According to DFT-LDA, Xe in Fm-3m, cubic has a hole mass (harmonic mean over directions) of 1.943 m_e.